{"formula": "tetragonal Y2Pt2In", "sg": "P4/mbm", "case": "biaxially strained by -1.5% in the (001) plane", "xc": "HLE17", "remark": "doubtful", "density of states within about 0.2 eV of the Fermi level [states/eV per atom]": 0.591}
{"formula": "Hf4MnFe3", "sg": "P4/mmm", "xc": "PET-OMat-S (machine-learned potential)", "bulk modulus [GPa]": 166}